Calculated properties

Crystal	Symmetry	System	Theory	Remark	Result
Hg₂SO₄	P2/c	negative charge carriers (e⁻)	HSE06+SOC	-	Seebeck coefficient α for a doping density of 1e+18/cm³ at 900 K -533 μV/K; Seebeck coefficient α for a doping density of 1e+19/cm³ at 900 K -336 μV/K; Seebeck coefficient α for a doping density of 1e+20/cm³ at 900 K -155 μV/K
RhSbAs	P2₁/c	negative charge carriers (e⁻)	HSE06+SOC	-	Seebeck coefficient α for a doping density of 1e+18/cm³ at 900 K 42 μV/K; Seebeck coefficient α for a doping density of 1e+19/cm³ at 900 K -285 μV/K; Seebeck coefficient α for a doping density of 1e+20/cm³ at 900 K -307 μV/K; Seebeck coefficient α for a doping density of 1e+21/cm³ at 900 K -154 μV/K
Ag₂VO₂(PO₄)	C2/m	holes in the valence band	r2SCAN+SOC	The holes are so heavy that they may hop rather than move in bands, which the calculation assumes	Seebeck coefficient α for a doping density of 1e+18/cm³ at 900 K 821 μV/K; Seebeck coefficient α for a doping density of 1e+19/cm³ at 900 K 623 μV/K; Seebeck coefficient α for a doping density of 1e+20/cm³ at 900 K 425 μV/K; Seebeck coefficient α for a doping density of 1e+21/cm³ at 900 K 227 μV/K
PtSi₃P₂	P1	holes in the valence band	HSE06+SOC	-	Seebeck coefficient α for a doping density of 1e+18/cm³ at 900 K 623 μV/K; Seebeck coefficient α for a doping density of 1e+19/cm³ at 900 K 456 μV/K; Seebeck coefficient α for a doping density of 1e+20/cm³ at 900 K 268 μV/K; Seebeck coefficient α for a doping density of 1e+21/cm³ at 900 K 114 μV/K
KI	Fm-3m	holes in the valence band	HSE06+SOC	-	Seebeck coefficient α for a doping density of 1e+18/cm³ at 900 K 760 μV/K; Seebeck coefficient α for a doping density of 1e+19/cm³ at 900 K 562 μV/K; Seebeck coefficient α for a doping density of 1e+20/cm³ at 900 K 365 μV/K; Seebeck coefficient α for a doping density of 1e+21/cm³ at 900 K 181 μV/K
IrPTe	Pbca	holes in the valence band	r2SCAN+SOC	The undoped crystal's own electrons and holes change the coefficient by 10 μV/K or more up to 10¹⁸ per cm³ at 900 K, and the second set's often at heavier doping and lower temperature too. Those values hang on the gap, and on giving electrons and holes the same relaxation time. r2SCAN usually makes a gap too narrow. HSE06 gives these bands a gap of 1.54 eV	Seebeck coefficient α for a doping density of 1e+18/cm³ at 900 K 597 μV/K; Seebeck coefficient α for a doping density of 1e+19/cm³ at 900 K 497 μV/K; Seebeck coefficient α for a doping density of 1e+20/cm³ at 900 K 302 μV/K; Seebeck coefficient α for a doping density of 1e+21/cm³ at 900 K 116 μV/K
scheelite-type AgTcO₄	-	negative charge carriers (e⁻)	r2SCAN+SOC	-	Seebeck coefficient α for a doping density of 1e+18/cm³ at 900 K -719 μV/K; Seebeck coefficient α for a doping density of 1e+19/cm³ at 900 K -521 μV/K; Seebeck coefficient α for a doping density of 1e+20/cm³ at 900 K -324 μV/K; Seebeck coefficient α for a doping density of 1e+21/cm³ at 900 K -137 μV/K
YS2	C2/m	electrons	HSE06+SOC	-	Seebeck coefficient α for a doping density of 1e+18/cm³ at 900 K -624 μV/K; Seebeck coefficient α for a doping density of 1e+19/cm³ at 900 K -428 μV/K; Seebeck coefficient α for a doping density of 1e+20/cm³ at 900 K -251 μV/K; Seebeck coefficient α for a doping density of 1e+21/cm³ at 900 K -139 μV/K